DFT results

## gaseous HfH(iPr)3, name: hydridotriisopropylhafnium
ωB97X-D3(BJ) results
largest C-Hf-H angle: 116 degrees